Relaxed structures from a DFT study of the reaction Si-O + H2 → Si-H + H-O of one molecule with one Si-O bond in densified amorphous SiO2

They can include metastable forms, forms that only their symmetry keeps from distorting, and reference structures, such as a clean host or a free molecule. Many lattices were held, and may come from another functional. Learned potentials proposed many of the starting structures, and made any amorphous part.

A cell of the film with the gas or its products, at a minimum along the reaction's path (2 H, 80 O and 40 Si atoms), relaxed in r2SCAN+rVV10:
122
Lattice="11.6234 0.0906 0.259 0.0904 11.5433 0.0613 0.2577 0.0602 11.6599" pbc="T T T"
Si 0.614 8.525 0.208
O 11.185 9.843 0.337
O 5.425 3.895 0.735
O 4.106 6.869 0.825
O 1.032 3.184 1.098
O 9.638 5.763 1.079
O 8.335 1.201 1.185
Si 3.552 0.407 1.341
O 6.816 9.176 1.324
O 4.793 1.444 1.506
O 0.47 7.556 1.485
Si 4.835 3.008 1.959
O 4.019 10.506 1.984
O 2.265 1.031 2.111
Si 1.885 2.595 2.345
O 9.608 3.3 2.272
O 3.307 3.403 2.368
Si 9.256 4.894 2.395
Si 9.08 1.793 2.498
Si 4.127 6.791 2.457
O 7.667 5.046 2.612
O 9.055 9.801 2.579
O 10.25 0.673 2.791
O 2.588 6.403 2.825
Si 1.35 7.455 2.847
Si 7.424 9.635 2.752
O 1.944 8.956 2.936
O 5.223 5.815 3.109
O 4.415 8.253 3.123
Si 3.43 9.539 3.116
O 5.771 3.309 3.249
O 6.856 11.039 3.417
Si 9.977 10.761 3.521
Si 6.395 4.785 3.562
O 1.025 2.691 3.702
O 10.046 5.499 3.656
O 8.038 1.766 3.766
O 7.037 8.487 3.832
O 0.441 6.976 4.061
O 11.259 10.063 4.174
O 3.313 10.439 4.433
Si 7.582 0.377 4.494
Si 10.739 6.346 4.836
O 9.035 11.088 4.802
O 0.774 0.381 5.054
O 6.927 4.925 5.079
Si 0.826 1.989 5.155
Si 6.432 8.632 5.321
O 9.779 7.529 5.382
Si 0.209 10.468 5.358
O 5.464 9.884 5.607
O 4.242 0.801 5.815
O 5.681 7.281 5.79
Si 4.124 10.758 5.774
O 1.159 9.273 5.857
O 6.95 0.483 5.961
O 11.083 5.331 6.047
O 2.084 2.366 6.079
O 11.118 2.671 6.111
O 7.689 8.853 6.306
O 3.233 7.823 6.39
O 4.452 3.303 6.489
Si 7.631 4.927 6.543
O 8.892 3.914 6.562
Si 3.529 1.984 6.651
Si 8.848 7.793 6.676
Si 10.497 4.006 6.78
O 10.769 10.737 6.805
Si 4.624 7.292 7.02
Si 2.284 8.991 6.954
O 8.195 6.366 7.064
O 3.224 10.315 7.057
O 4.28 5.801 7.461
Si 7.08 0.162 7.552
Si 4.914 4.346 7.635
O 6.513 4.485 7.606
O 9.639 8.552 7.865
Si 9.921 10.156 8.036
O 8.578 11.059 8.082
O 3.365 1.523 8.208
O 6.836 1.646 8.174
O 5.203 8.213 8.227
O 6.012 10.732 8.223
O 10.872 4.113 8.353
O 1.692 8.529 8.376
O 0.874 6.003 8.67
O 4.309 3.778 9.016
Si 5.452 9.525 9.164
Si 1.601 7.263 9.379
O 10.778 10.271 9.387
Si 3.826 2.321 9.54
Si 11.351 5.097 9.546
Si 6.675 2.008 9.742
O 4.01 9.948 9.774
O 3.093 7.01 9.986
O 6.916 3.554 10.085
O 10.053 5.885 10.132
O 1.431 11.053 10.085
O 5.152 1.635 10.19
O 6.538 9.179 10.345
O 7.819 1.162 10.445
O 0.476 4.167 10.459
O 5.279 5.667 10.489
O 2.617 2.58 10.569
O 0.609 7.634 10.592
Si 2.828 10.476 10.74
Si 11.469 10.903 10.693
H 9.269 3.317 10.862
O 10.462 0.649 11.044
Si 6.393 4.672 11.117
Si 3.874 6.156 11.129
H 9.904 3.251 11.245
Si 1.787 3.769 11.307
O 8.705 7.875 11.326
Si 8.878 0.51 11.441
O 7.698 5.526 11.447
Si 9.109 6.298 11.39
O 8.64 10.478 11.406
O 3.385 0.166 11.482
O 2.817 4.997 11.53
Si 7.716 9.159 11.479
O 2.363 9.249 11.719

A cell of the film with the gas or its products, at a minimum along the reaction's path (2 H, 80 O and 40 Si atoms), relaxed in r2SCAN+rVV10:
122
Lattice="11.6234 0.0906 0.259 0.0904 11.5433 0.0613 0.2577 0.0602 11.6599" pbc="T T T"
Si 0.769 8.511 0.14
O 4.291 7.016 0.582
O 5.472 4.193 0.689
O 8.442 1.215 1.093
O 1.115 3.52 1.067
O 9.723 5.849 1.137
O 6.946 9.276 1.226
H 5.656 1.87 1.412
Si 2.934 0.038 1.607
O 0.691 7.771 1.555
O 1.812 1.149 1.858
Si 5.06 3.12 1.86
O 3.46 3.154 2.08
O 9.665 3.332 2.149
Si 1.912 2.712 2.223
Si 4.234 6.945 2.205
O 2.352 10.199 2.164
Si 9.148 1.829 2.414
Si 9.224 4.893 2.359
O 7.628 5.011 2.428
O 4.228 0.392 2.501
O 2.77 6.272 2.488
H 5.21 11.561 2.523
O 9.164 9.822 2.584
Si 7.524 9.683 2.682
O 10.311 0.725 2.759
Si 1.424 7.101 2.834
O 4.253 8.47 2.804
O 5.392 6.155 2.994
O 5.665 3.584 3.301
O 6.931 11.109 3.309
Si 2.981 9.323 3.354
Si 6.421 4.999 3.494
Si 10.07 10.821 3.515
O 0.422 6.167 3.612
O 8.069 1.833 3.655
O 1.252 2.895 3.691
O 7.004 8.553 3.719
O 9.707 5.369 3.817
O 1.869 8.276 3.834
O 11.379 10.21 4.208
Si 7.635 0.459 4.42
O 3.293 10.322 4.545
O 9.069 11.15 4.75
Si 10.724 6.186 4.752
O 0.984 0.536 4.972
O 7.022 5.134 4.992
Si 0.992 2.15 5.114
O 10.062 7.602 5.218
Si 6.483 8.702 5.245
Si 0.324 10.688 5.372
O 5.576 9.999 5.547
O 5.656 7.405 5.726
O 4.244 0.835 5.767
Si 4.187 10.784 5.788
O 7.013 0.61 5.889
O 11.224 2.739 6.033
O 2.192 2.519 6.122
O 11.09 5.369 6.087
O 7.829 8.872 6.114
O 1.153 9.501 6.061
Si 7.751 5.041 6.444
O 4.63 3.316 6.481
O 8.934 3.927 6.501
O 3.211 7.88 6.517
Si 9.063 7.895 6.479
Si 3.637 2.049 6.645
O 10.829 11.109 6.735
Si 10.536 4.01 6.762
O 8.431 6.459 6.901
Si 4.658 7.352 7.011
Si 2.323 9.107 7.068
O 3.364 10.359 7.131
O 4.367 5.829 7.381
Si 7.166 0.268 7.48
O 6.647 4.645 7.545
Si 5.056 4.404 7.6
O 9.837 8.742 7.625
Si 10.05 10.341 7.918
O 8.659 11.161 8.013
O 6.895 1.731 8.137
O 6.134 10.788 8.123
O 3.497 1.582 8.207
O 5.331 8.261 8.183
O 10.907 4.107 8.336
O 1.693 8.651 8.482
O 0.907 6.074 8.554
O 4.471 3.819 8.992
Si 5.611 9.588 9.087
Si 1.666 7.274 9.341
O 10.931 10.406 9.264
Si 3.969 2.374 9.543
Si 11.454 5.119 9.479
Si 6.801 2.067 9.721
O 4.207 10.075 9.72
O 3.219 7.02 9.762
O 7.037 3.605 10.093
O 1.618 11.152 10.056
O 5.285 1.669 10.211
O 10.184 5.876 10.156
O 6.721 9.233 10.243
O 8.01 1.234 10.337
O 0.66 4.19 10.324
O 5.466 5.781 10.288
O 2.778 2.614 10.607
Si 11.646 10.964 10.6
O 0.741 7.453 10.662
Si 2.987 10.469 10.684
Si 4.047 6.243 10.925
O 10.637 0.697 11.002
Si 6.519 4.799 11.04
Si 1.947 3.878 11.239
Si 9.043 0.558 11.346
O 8.882 7.942 11.297
O 8.811 10.528 11.306
O 3.007 5.089 11.368
O 7.835 5.621 11.384
Si 9.256 6.358 11.392
O 2.511 9.118 11.443
Si 7.88 9.22 11.393
O 11.612 9.888 11.841
O 3.616 11.499 11.758

A cell of the film after the reaction (2 H, 80 O and 40 Si atoms), relaxed in r2SCAN+rVV10:
122
Lattice="11.6234 0.0906 0.259 0.0904 11.5433 0.0613 0.2577 0.0602 11.6599" pbc="T T T"
Si 0.681 8.456 0.141
O 4.14 7.046 0.8
O 4.62 1.454 0.927
O 5.831 3.626 0.987
O 9.807 5.823 1.018
Si 3.389 0.401 1.145
O 8.376 1.223 1.051
O 1.173 3.249 1.147
O 6.885 9.137 1.245
O 0.581 7.551 1.467
O 3.958 10.558 1.828
O 2.282 1.063 2.098
O 9.633 3.321 2.115
Si 5.113 2.867 2.32
Si 9.417 4.932 2.322
Si 9.111 1.82 2.372
Si 2.051 2.655 2.374
O 3.52 3.336 2.433
Si 4.251 6.968 2.43
O 9.124 9.814 2.525
O 7.868 5.224 2.619
O 10.273 0.7 2.7
Si 7.49 9.632 2.666
Si 1.448 7.501 2.844
O 2.74 6.509 2.858
O 1.974 9.031 2.921
H 5.351 1.573 2.982
O 5.472 6.121 3.002
O 4.484 8.434 3.098
Si 3.444 9.662 3.055
O 6.903 11.041 3.299
O 5.865 3.685 3.542
Si 10.013 10.805 3.471
O 8.046 1.796 3.619
Si 6.59 5.098 3.589
O 10.334 5.395 3.56
O 1.168 2.785 3.713
O 7.1 8.508 3.763
O 0.531 7.037 4.062
O 11.294 10.14 4.165
Si 7.59 0.42 4.372
O 3.365 10.582 4.358
O 9.047 11.145 4.729
Si 10.85 6.318 4.771
O 0.903 0.447 4.975
Si 0.913 2.053 5.131
O 7.199 5.305 5.077
O 9.739 7.414 5.216
Si 6.466 8.672 5.235
Si 0.28 10.573 5.324
O 5.509 9.935 5.53
O 5.682 7.34 5.689
Si 4.166 10.803 5.726
O 6.949 0.55 5.838
O 4.281 0.837 5.838
O 1.156 9.34 5.876
O 11.172 2.701 6.047
O 11.192 5.367 6.037
O 2.126 2.431 6.112
O 7.729 8.85 6.222
O 3.246 7.839 6.294
O 4.524 3.337 6.457
Si 3.581 2.041 6.64
O 8.988 3.993 6.566
Si 7.773 5.061 6.562
Si 8.924 7.817 6.556
Si 10.597 4.036 6.756
O 10.858 10.968 6.766
Si 4.648 7.333 6.925
Si 2.318 8.996 6.916
O 3.272 10.314 7
O 8.337 6.454 7.196
Si 7.094 0.211 7.424
O 4.349 5.84 7.389
O 6.606 4.543 7.537
Si 5.012 4.399 7.566
O 9.819 8.652 7.595
Si 9.964 10.244 7.885
O 8.587 11.088 7.918
O 6.872 1.697 8.071
O 5.237 8.258 8.126
O 6.043 10.785 8.14
O 3.405 1.601 8.206
O 11 4.081 8.326
O 1.812 8.465 8.354
O 1.035 5.916 8.65
O 4.446 3.846 8.97
Si 5.508 9.556 9.071
Si 1.766 7.182 9.348
O 10.694 10.243 9.307
Si 3.9 2.424 9.496
Si 11.465 5.062 9.529
Si 6.787 2.021 9.647
O 4.076 9.98 9.705
O 3.281 6.954 9.929
O 1.401 10.906 9.857
O 5.232 1.658 10.114
O 7.015 3.52 10.13
O 10.145 5.847 10.076
O 6.596 9.195 10.247
O 7.896 1.088 10.297
O 0.535 4.139 10.482
O 2.773 2.722 10.593
O 0.75 7.504 10.561
Si 2.792 10.418 10.57
Si 11.467 10.817 10.582
O 5.346 5.455 10.797
O 10.529 0.598 10.979
Si 3.962 6.172 11.197
O 8.734 7.829 11.214
O 3.134 0.188 11.319
Si 8.938 0.477 11.346
Si 6.552 4.513 11.33
Si 9.211 6.272 11.341
Si 1.863 3.845 11.35
Si 7.769 9.128 11.392
O 8.697 10.446 11.355
O 7.851 5.43 11.494
H 5.109 1.624 11.622
O 2.796 5.135 11.617
O 2.404 9.215 11.602
O 11.475 9.8 11.873

A cell of the film with the gas or its products, at a minimum along the reaction's path (2 H, 80 O and 40 Si atoms), relaxed in r2SCAN+rVV10:
122
Lattice="11.391 0.0781 -0.3964 0.078 11.807 0.0343 -0.3978 0.0346 11.3801" pbc="T T T"
Si 7.023 1.096 -0.115
Si 10.963 3.912 -0.132
Si 2.367 5.022 0.147
O 3.041 8.941 0.147
Si 4.151 0.913 0.186
O 7.357 2.623 0.322
Si 6.627 4.072 0.269
O 7.757 5.244 0.272
O 11.293 2.397 0.357
Si 10.666 10.704 0.409
Si 4.457 9.631 0.561
O 0.876 10.383 0.74
O 4.05 11.192 0.686
O 2.325 6.381 1.026
O 2.981 3.874 1.086
O 9.895 9.445 1.05
O 7.151 11.817 1.132
O 10.472 4.686 1.221
O 10.19 0.185 1.264
O 4.384 1.796 1.525
O 5.604 4.141 1.526
Si 10.791 1.618 1.686
Si 4.243 3.354 1.93
O 5.054 9.004 1.929
O 8.768 7.449 2.232
O 9.674 2.529 2.432
O 6.301 6.664 2.47
Si 9.256 8.973 2.454
Si 9.799 4.142 2.602
Si 2.326 6.82 2.587
O 1.272 8.05 2.734
Si 7.126 11.339 2.677
O 8.357 4.843 2.788
O 8.007 9.962 2.842
Si 7.825 6.357 2.967
Si 5.269 7.814 2.998
O 0.63 1.328 3.095
O 3.795 7.199 3.146
O 5.605 11.181 3.248
O 2.992 0.307 3.409
O 7.733 0.745 3.472
O 3.925 3.599 3.488
O 2.002 5.526 3.513
O 10.444 8.934 3.576
O 0.948 10.584 3.794
O 10.716 4.452 3.897
Si 0.673 8.99 3.931
Si 1.47 0.276 3.97
Si 4.288 11.346 4.173
Si 2.91 4.491 4.388
O 5.892 8.28 4.442
O 7.897 6.612 4.561
O 3.62 9.938 4.678
Si 7.986 0.762 5.055
O 1.792 3.534 5.053
O 1.493 8.451 5.241
O 9.479 0.246 5.363
O 4.565 0.381 5.478
O 1.464 0.72 5.528
Si 0.275 3.884 5.505
O 3.799 5.226 5.513
Si 6.865 7.448 5.472
O 7.671 2.2 5.731
O 11.088 2.606 5.789
O 7.105 11.443 5.768
Si 2.779 9.211 5.867
O 6.009 6.409 6.344
O 10.038 7.089 6.352
O 7.749 8.404 6.449
O 5.754 3.778 6.544
O 10.073 9.729 6.531
O 0.404 5.078 6.598
Si 4.982 5.202 6.612
Si 5.756 11.764 6.608
O 3.873 8.281 6.656
Si 0.65 1.353 6.781
Si 9.959 11.313 6.785
Si 6.752 2.61 7.017
Si 9.292 8.384 6.967
O 2.142 10.224 6.976
Si 10.688 5.833 7.142
O 5.352 10.403 7.342
O -0.107 0.118 7.512
O 5.957 1.263 7.499
O 9.589 4.684 7.471
Si 4.681 9.021 7.862
O 8.865 11.604 7.948
O 1.465 2.05 8.008
O 4.374 5.392 8.095
O 7.664 3.114 8.252
O 3.158 0.229 8.478
Si 2.504 10.585 8.516
O 9.435 8.286 8.597
Si 8.64 4.302 8.719
O 5.779 8.178 8.666
O 3.684 2.977 8.822
O 3.567 9.452 8.948
Si 2.706 1.707 8.991
O -0.144 6.331 8.953
H 10.447 1.807 9.081
O 7.783 5.635 9.116
Si 4.06 4.459 9.365
H 10.853 1.309 9.451
Si 10.485 7.456 9.549
O 7.398 10.055 9.525
Si 8.443 11.27 9.467
O 1.353 10.438 9.639
O 9.478 3.878 10.045
Si 6.429 8.87 9.993
O 7.692 0.747 10.13
O 2.882 5.192 10.202
O 5.366 4.285 10.297
O 9.789 10.887 10.262
O 2.533 1.492 10.617
Si 7.978 6.333 10.579
O 0.225 8.272 10.643
O 5.113 1.071 10.675
O 9.572 6.702 10.674
O 7.174 7.703 10.787
O 5.288 9.503 10.923
Si 1.209 9.511 10.979
O 0.494 4.594 11.082

A cell of the film with the gas or its products, at a minimum along the reaction's path (2 H, 80 O and 40 Si atoms), relaxed in r2SCAN+rVV10:
122
Lattice="11.391 0.0781 -0.3964 0.078 11.807 0.0343 -0.3978 0.0346 11.3801" pbc="T T T"
Si 10.848 3.393 -0.235
Si 6.947 1.018 -0.118
O 2.97 8.934 0.082
Si 4.056 0.858 0.187
Si 6.658 3.951 0.234
O 7.771 5.136 0.242
Si 2.723 5.361 0.236
O 10.718 1.853 0.275
O 7.357 2.497 0.419
Si 10.573 10.572 0.456
Si 4.394 9.556 0.559
O 0.794 10.332 0.746
O 4.025 11.132 0.704
O 9.838 9.21 0.915
O 2.9 3.949 1.011
O 10.472 4.291 1.099
O 7.089 11.687 1.076
O 3.061 6.527 1.298
O 5.529 4.094 1.389
O 4.22 1.784 1.504
O 10.125 11.622 1.618
Si 10.558 1.334 1.797
Si 4.152 3.358 1.85
O 4.927 8.863 1.927
O 8.729 7.298 2.201
Si 9.223 8.823 2.361
Si 9.767 3.971 2.542
O 9.572 2.352 2.588
O 6.245 6.572 2.558
Si 7.084 11.189 2.617
O 8.343 4.727 2.731
O 1.384 8.054 2.733
O 7.958 9.805 2.731
Si 2.525 6.895 2.781
O 0.555 1.231 3.026
Si 7.796 6.231 2.976
Si 5.29 7.799 3.09
O 5.556 11.073 3.197
O 2.94 0.262 3.398
O 7.719 0.568 3.416
O 3.904 3.622 3.419
O 2.021 5.553 3.531
O 10.437 8.838 3.46
O 3.851 7.296 3.617
O 10.708 4.404 3.789
O 0.912 10.537 3.831
Si 0.66 8.942 3.91
Si 1.418 0.237 3.959
Si 4.247 11.29 4.135
Si 2.887 4.454 4.369
O 6.064 8.36 4.419
O 7.925 6.506 4.568
O 3.576 9.908 4.69
Si 7.965 0.661 4.993
O 1.751 3.476 4.967
O 1.437 8.405 5.251
O 9.46 0.191 5.358
O 4.565 0.349 5.41
Si 0.24 3.85 5.42
Si 6.919 7.42 5.448
O 1.393 0.706 5.515
O 7.628 2.122 5.598
O 3.735 5.135 5.55
O 11.035 2.598 5.738
O 7.09 11.365 5.749
Si 2.724 9.178 5.869
O 5.96 6.412 6.246
O 10.081 7.103 6.302
O 5.775 3.755 6.397
O 7.782 8.357 6.448
O 0.376 5.049 6.514
Si 4.996 5.164 6.549
O 10.102 9.717 6.547
Si 5.733 11.726 6.558
O 3.816 8.262 6.676
Si 0.59 1.362 6.768
Si 9.93 11.296 6.803
Si 6.733 2.563 6.886
Si 9.318 8.369 6.955
O 2.08 10.202 6.969
Si 10.658 5.801 7.057
O 5.318 10.386 7.321
O 5.919 1.249 7.416
O 9.542 4.673 7.37
O -0.174 0.166 7.556
Si 4.638 9.019 7.86
O 1.395 2.081 7.995
O 8.823 11.534 7.963
O 7.654 3.056 8.108
O 4.495 5.321 8.07
O 3.095 0.26 8.413
Si 2.459 10.605 8.496
Si 8.612 4.231 8.617
O 9.412 8.229 8.576
O 5.727 8.158 8.653
O 3.564 3.015 8.887
O -0.197 6.258 8.909
O 3.542 9.497 8.947
Si 2.625 1.712 8.989
O 7.778 5.557 9.073
Si 4.203 4.424 9.363
Si 10.449 7.409 9.54
Si 8.374 11.233 9.482
O 7.386 9.971 9.574
O 1.31 10.481 9.626
O 9.441 3.717 9.905
Si 6.387 8.792 10.003
O 7.547 0.709 10.057
O 5.548 4.051 10.167
H 0.646 5.494 10.196
O 3.276 5.352 10.312
O 9.703 10.966 10.346
Si 7.959 6.241 10.545
O 2.442 1.405 10.598
O 9.539 6.641 10.646
O 0.166 8.302 10.551
O 5.027 1.063 10.701
O 7.107 7.582 10.756
Si 1.143 9.527 10.943
H 0.41 3.42 11.028
O 5.251 9.41 10.952
O 0.812 5.645 11.144

A cell of the film after the reaction (2 H, 80 O and 40 Si atoms), relaxed in r2SCAN+rVV10:
122
Lattice="11.391 0.0781 -0.3964 0.078 11.807 0.0343 -0.3978 0.0346 11.3801" pbc="T T T"
Si 10.875 3.389 -0.306
Si 6.925 1.048 -0.156
O 1.053 5.726 0.12
O 2.997 8.936 0.089
Si 4.051 0.856 0.165
O 10.82 1.86 0.235
Si 6.592 4.02 0.212
O 7.75 5.159 0.214
O 7.29 2.559 0.309
Si 2.626 5.392 0.295
Si 10.585 10.568 0.426
Si 4.417 9.563 0.568
O 0.804 10.316 0.729
O 4.037 11.138 0.71
H 0.44 5.615 0.865
O 9.838 9.218 0.9
O 2.889 3.959 1.011
O 10.539 4.308 1.052
O 7.089 11.758 1.078
O 3.192 6.532 1.306
O 5.53 4.119 1.434
O 4.232 1.802 1.464
O 10.147 11.639 1.573
Si 10.598 1.342 1.751
Si 4.149 3.368 1.844
O 4.955 8.883 1.944
O 8.742 7.331 2.24
Si 9.236 8.859 2.359
O 9.581 2.368 2.49
Si 9.793 3.981 2.491
O 6.268 6.588 2.554
Si 7.098 11.239 2.611
O 8.381 4.752 2.679
O 1.426 8.051 2.702
O 7.982 9.858 2.717
Si 2.593 6.914 2.771
O 0.566 1.244 3.021
Si 7.814 6.239 2.984
Si 5.328 7.816 3.105
O 5.575 11.101 3.198
O 2.964 0.287 3.388
O 7.723 0.614 3.424
O 3.899 3.599 3.416
O 10.473 8.864 3.432
O 2.049 5.561 3.481
O 3.887 7.321 3.644
O 10.725 4.39 3.75
O 0.953 10.544 3.788
Si 1.44 0.246 3.943
Si 0.698 8.951 3.874
Si 4.264 11.312 4.132
Si 2.884 4.452 4.346
O 6.113 8.35 4.439
O 7.917 6.447 4.588
O 3.599 9.925 4.684
O 1.746 3.47 4.928
Si 7.952 0.683 5.007
O 1.465 8.414 5.218
O 9.445 0.198 5.359
O 4.567 0.365 5.415
Si 0.238 3.832 5.396
O 1.404 0.697 5.502
O 3.716 5.149 5.525
Si 6.933 7.381 5.478
O 7.591 2.14 5.617
O 11.029 2.574 5.698
O 7.084 11.375 5.75
Si 2.744 9.184 5.855
O 5.942 6.396 6.271
O 10.129 7.077 6.316
O 5.702 3.752 6.456
O 0.385 5.015 6.497
O 7.808 8.289 6.491
Si 4.938 5.175 6.569
O 10.078 9.701 6.556
Si 5.728 11.728 6.565
Si 0.582 1.345 6.748
O 3.828 8.264 6.666
Si 9.921 11.284 6.793
Si 6.691 2.571 6.907
Si 9.352 8.324 6.988
O 2.09 10.196 6.958
Si 10.701 5.77 7.081
O 5.321 10.382 7.317
O 5.905 1.242 7.438
O 9.557 4.652 7.368
O -0.171 0.139 7.53
Si 4.642 9.015 7.858
O 1.367 2.072 7.981
O 8.822 11.558 7.952
O 7.617 3.076 8.118
O 4.356 5.369 8.06
O 3.08 0.264 8.401
Si 2.46 10.601 8.486
Si 8.606 4.235 8.603
O 9.48 8.172 8.602
O 5.726 8.155 8.66
O 3.519 3.027 8.895
O -0.134 6.188 8.925
O 3.549 9.5 8.943
Si 2.595 1.711 8.982
O 7.788 5.572 9.055
Si 4.023 4.494 9.363
Si 10.533 7.322 9.55
O 7.389 9.982 9.543
Si 8.378 11.243 9.468
O 1.314 10.464 9.618
O 9.4 3.686 9.9
Si 6.401 8.804 9.996
O 7.557 0.716 10.054
O 5.364 4.238 10.221
O 2.953 5.36 10.234
O 9.714 10.965 10.319
Si 7.972 6.253 10.526
O 2.419 1.39 10.591
O 0.212 8.264 10.558
O 5.01 1.043 10.654
O 9.563 6.603 10.658
O 7.15 7.61 10.744
H 0.41 3.506 10.902
Si 1.165 9.507 10.935
O 5.274 9.42 10.96

A cell of the film with the gas or its products, at a minimum along the reaction's path (2 H, 80 O and 40 Si atoms), relaxed in r2SCAN+rVV10:
122
Lattice="11.6234 0.0906 0.259 0.0904 11.5433 0.0613 0.2577 0.0602 11.6599" pbc="T T T"
Si 0.686 8.569 0.213
O 11.246 9.876 0.327
O 5.517 3.935 0.677
O 4.167 6.96 0.81
O 9.756 5.765 1.028
O 1.11 3.304 1.14
O 8.383 1.233 1.159
Si 3.631 0.488 1.337
O 6.888 9.145 1.312
O 4.882 1.513 1.514
O 0.543 7.62 1.505
Si 4.939 3.087 1.933
O 4.077 10.587 1.99
O 2.345 1.131 2.09
O 9.654 3.309 2.262
Si 1.988 2.694 2.36
O 3.416 3.492 2.356
Si 9.36 4.919 2.355
Si 4.203 6.887 2.442
Si 9.138 1.793 2.478
O 7.776 5.142 2.547
O 9.114 9.775 2.543
O 10.307 0.659 2.738
Si 7.486 9.609 2.743
O 2.673 6.483 2.833
Si 1.423 7.523 2.868
O 2.016 9.026 2.966
O 5.325 5.92 3.058
O 4.487 8.344 3.123
Si 3.496 9.627 3.131
O 5.892 3.424 3.204
O 6.922 11.017 3.402
Si 6.511 4.908 3.509
Si 10.045 10.743 3.467
O 10.171 5.514 3.608
O 1.171 2.778 3.746
O 8.107 1.734 3.753
O 7.095 8.481 3.844
O 0.511 7.028 4.075
O 11.312 10.033 4.138
O 3.386 10.548 4.439
Si 7.662 0.339 4.479
Si 10.804 6.375 4.812
O 9.122 11.062 4.761
O 0.745 0.416 4.929
O 7.072 5.107 5.009
Si 0.851 2.008 5.143
O 9.798 7.528 5.346
Si 6.479 8.647 5.33
Si 0.241 10.495 5.313
H 6.26 2.764 5.486
O 5.498 9.889 5.615
H 6.928 2.635 5.767
O 5.723 7.3 5.809
O 1.216 9.334 5.839
Si 4.19 10.808 5.799
O 4.33 0.849 5.901
O 7.05 0.367 5.958
O 11.133 5.37 6.035
O 11.129 2.714 6.051
O 2.049 2.247 6.182
O 7.741 8.881 6.31
O 3.282 7.887 6.371
O 4.332 3.379 6.524
Si 7.672 5.007 6.517
O 8.926 3.978 6.573
Si 3.528 1.989 6.727
Si 8.908 7.823 6.666
Si 10.539 4.045 6.76
O 10.828 10.786 6.784
Si 2.326 9.043 6.947
Si 4.653 7.335 7.026
O 8.247 6.416 7.108
O 3.265 10.367 7.067
O 6.493 4.55 7.506
O 4.261 5.862 7.492
Si 7.158 0.147 7.561
Si 4.899 4.407 7.635
O 9.739 8.581 7.827
Si 10.008 10.183 8.026
O 6.909 1.654 8.136
O 8.654 11.064 8.117
O 5.244 8.245 8.231
O 6.081 10.745 8.247
O 3.423 1.554 8.294
O 10.964 4.128 8.324
O 1.727 8.562 8.359
O 0.968 6.021 8.681
O 4.382 3.826 9.046
Si 5.512 9.539 9.179
Si 1.671 7.303 9.376
O 10.873 10.299 9.372
Si 11.443 5.102 9.527
Si 3.924 2.37 9.599
Si 6.783 2.076 9.696
O 4.077 9.979 9.792
O 6.992 3.639 9.996
O 3.174 7.092 9.971
O 10.136 5.885 10.099
O 1.508 11.1 10.096
O 5.277 1.692 10.2
O 6.601 9.165 10.346
O 7.965 1.278 10.394
O 0.553 4.16 10.443
O 5.356 5.745 10.48
O 0.692 7.665 10.603
O 2.744 2.642 10.662
Si 11.545 10.938 10.685
Si 2.904 10.526 10.754
O 10.531 0.677 11.036
Si 6.476 4.73 11.065
Si 3.949 6.236 11.117
Si 1.865 3.838 11.329
O 8.814 7.908 11.303
Si 8.943 0.55 11.414
O 7.789 5.565 11.413
Si 9.206 6.323 11.359
O 8.657 10.528 11.378
O 3.477 0.222 11.476
O 2.871 5.093 11.512
Si 7.791 9.169 11.466
O 2.429 9.309 11.74
